Simulation summary

| crystal | functional | extra volume due to the impurity atom [Å3] | energy remaining after the dopant is removed [eV] | absolute residual volume change after dopant removal [Å3] |
|---|---|---|---|---|
| B for Si in plane 2 (site 2, with 4 Si as neighbours) at a contact of amorphous Ti0.50Si0.50 on Si, sample 10 | r2SCAN meta-GGA | -11.5 | 0.00046 | 0.063 |
| Sb for Si in plane 1 (site 1, with 2 Ge and 2 Si as neighbours) at a contact of amorphous Ti0.50(Si,Ge)0.50 on Si0.5Ge0.5, sample 11 | r2SCAN meta-GGA | 8.96 | 0.00071 | 0.030 |
| P dopant occupying Si site 2 in layer 2 of an amorphous Ti0.50(Si,Ge)0.50 contact to Si0.5Ge0.5 (3 Ge and 1 Si nearest neighbors, sample 11) | r2SCAN meta-GGA | -0.573 | 0.0013 | 0.019 |
| Si/amorphous Ti0.62Si0.38 interface (sample 2) with S in place of Si at site 1 of layer 1 (neighboring atoms: 2 Ti and 5 Si) | r2SCAN meta-GGA | -8.53 | 0.00065 | 0.23 |
| antimony dopant replacing silicon at site 6 of atomic plane 4 (coordinated by 4 Si) at the interface between silicon and amorphous Ti0.50Si0.50, wide sample 6 | r2SCAN meta-GGA | 6.73 | 0.00092 | 0.049 |
| silicon contacted by amorphous Ti0.33Si0.67 (sample 3) with In in place of Si at site 4 of plane 2 (4 neighboring Si atoms) | r2SCAN meta-GGA | 3.94 | 0.0013 | 0.062 |
| B_Si point defect with 2 Ti, 1 Ge and 2 Si neighbours in amorphous Ti0.33(Si,Ge)0.67 at its contact with the Si0.5Ge0.5 substrate (site 2 of sample 2) | r2SCAN meta-GGA | -8.53 | -0.00084 | 0.099 |
| interstitial sulfur occupying a film void with 1 Ti, 3 Ge and 3 Si neighbours (site 1) in wide model 3 of the amorphous Ti0.50(Si,Ge)0.50-on-Si0.5Ge0.5 contact | r2SCAN meta-GGA | 10.2 | 0.63 | 2.7 |